Computed values

formula & space group & case & method & remark & result \\
\hline
tetragonal HfZrTi$_2$O$_8$ & P-4m2, no. 115 & biaxially strained by -1.6% in the (110) plane & AM05 & - & energy relative to the unstrained cell 3.695 meV/atom; mean in-plane stress, positive in tension -2.918 GPa \\
trigonal In$_4$GaAlAs$_6$ & P3m1, no. 156 & +2.4% biaxial strain parallel to (0001), zero out-of-plane strain & PET-OMAD-S (machine-learned potential) & - & energy relative to the unstrained cell 12.17 meV/atom; mean in-plane stress, positive in tension 2.920 GPa \\
Mo3CrS4Se4 & P3m1 & -0.8% uniaxial strain along [11-20] & rVV10 & - & energy relative to the unstrained cell 0.697 meV/atom; uniaxial stress, positive in tension -1.399 GPa \\
vacancy-ordered double perovskite Cs2PdI6 & - & +2% uniaxial deformation along [110] & MACE-MPA-0 (machine-learned potential) & - & energy relative to the unstrained cell 0.349 meV/atom; uniaxial stress, positive in tension 0.123 GPa \\
rhombohedral bismuth antimonide (BiSb) & R3m, no. 160 & +4.5% axial strain in the [0001] direction & PBEsol & - & energy relative to the unstrained cell 6.012 meV/atom; uniaxial stress, positive in tension 1.220 GPa \\
rhombohedral BiSbSe$_2$Te & R3m, no. 160 & biaxially strained by +1.5% in the (0001) plane & r²SCAN+D3(BJ) & - & energy relative to the unstrained cell 3.296 meV/atom; mean in-plane stress, positive in tension 1.189 GPa \\
beta-lithium antimonide & - & biaxially strained by -1.2% in the (111) plane & MACE-MPA-0 (machine-learned potential) & - & energy relative to the unstrained cell 1.595 meV/atom; mean in-plane stress, positive in tension -1.232 GPa \\
monoclinic HfSnSe$_4$ & C2/m, no. 12 & +3.6% biaxial strain parallel to (100), zero out-of-plane strain & PET-OMat-S+D3(BJ) (machine-learned potential) & - & energy relative to the unstrained cell 25.89 meV/atom; mean in-plane stress, positive in tension 4.118 GPa \\
R8 germanium & - & biaxially strained by +2.4% in the (0001) plane & PBE & - & energy relative to the unstrained cell 9.323 meV/atom; mean in-plane stress, positive in tension 2.783 GPa \\
hexagonal WMoSe$_2$Te$_2$ & P-6m2, no. 187 & biaxially strained by -2.25% in the (0001) plane & PBE+D3(BJ) & - & energy relative to the unstrained cell 14.35 meV/atom; mean in-plane stress, positive in tension -4.781 GPa \\
tetragonal Ag$_2$NiSn & P4/nmm, no. 129 & biaxially strained by -3% in the (001) plane & PET-OMAD-S (machine-learned potential) & - & energy relative to the unstrained cell 5.578 meV/atom; mean in-plane stress, positive in tension -2.079 GPa \\
tetragonal La$_2$PdCuSb$_4$ & P-4m2, no. 115 & +4.5% shear, axes [110] and [001] & PET-MAD-S 1.6 (machine-learned potential) & - & energy relative to the unstrained cell 3.270 meV/atom; shear stress 0.991 GPa \\
Cs2PbO3 & Cmcm & +3% biaxial strain in the (001) plane & MACE-MPA-0+D3(BJ) (machine-learned potential) & - & energy relative to the unstrained cell 9.220 meV/atom; mean in-plane stress, positive in tension 1.966 GPa \\
hexagonal zinc(II) sulfide (ZnS) & P6$_3$mc, no. 186 & +3% biaxial strain parallel to (0001), zero out-of-plane strain & SevenNet-l3i5 (machine-learned potential) & - & energy relative to the unstrained cell 17.69 meV/atom; mean in-plane stress, positive in tension 4.367 GPa \\
CaH$_2$O$_2$ & - & 2D slab, isotropic in-plane strain of -3% & PET-OMat-S (machine-learned potential) & - & energy relative to the unstrained cell 8.218 meV/atom; mean in-plane stress, positive in tension -1.991 N/m \\
tetragonal Ni$_6$CuAl & P4/mmm, no. 123 & +1.8% shear, axes [001] and [110] & MACE-MPA-0 (machine-learned potential) & - & energy relative to the unstrained cell 1.402 meV/atom; shear stress 2.224 GPa \\
Cd3ZnTe4 & Cm & +3% biaxial strain in the (001) plane, other dimensions held & PET-OMAD-S (machine-learned potential) & - & energy relative to the unstrained cell 15.74 meV/atom; mean in-plane stress, positive in tension 2.427 GPa \\
tetragonal MoNi$_4$ & I4/m, no. 87 & +1.5% biaxial strain parallel to (001), zero out-of-plane strain & PET-OMat-S (machine-learned potential) & - & energy relative to the unstrained cell 7.142 meV/atom; mean in-plane stress, positive in tension 6.329 GPa \\
Pt2Cu3Al5 & P4/mmm & +1.5% biaxial strain in the (001) plane, other dimensions held & r²SCAN & - & energy relative to the unstrained cell 6.109 meV/atom; mean in-plane stress, positive in tension 4.497 GPa \\
orthorhombic SnSiO$_4$ & C222$_1$, no. 20 & biaxially strained by -2% in the (001) plane & MACE-MPA-0 (machine-learned potential) & - & energy relative to the unstrained cell 1.509 meV/atom; mean in-plane stress, positive in tension -0.648 GPa \\
monoclinic Si$_4$GeSn$_3$ & P2, no. 3 & +0.75% shear, axes [001] and [010] & LDA & - & energy relative to the unstrained cell 0.228 meV/atom; shear stress 0.396 GPa \\
cubic NbCoSn & F-43m, no. 216 & biaxially strained by +1.5% in the (001) plane & r²SCAN & - & energy relative to the unstrained cell 8.255 meV/atom; mean in-plane stress, positive in tension 5.043 GPa \\
hexagonal CsVBr$_3$ & P6$_3$/mmc, no. 194 & biaxially strained by +4.5% in the (10-10) plane & SevenNet-l3i5 (machine-learned potential) & not the ground state & energy relative to the unstrained cell 9.592 meV/atom; mean in-plane stress, positive in tension 0.953 GPa \\
tetragonal strontium zirconium oxide & I4/mcm, no. 140 & -3% axial strain in the [110] direction & r²SCAN & - & energy relative to the unstrained cell 10.36 meV/atom; uniaxial stress, positive in tension -8.081 GPa \\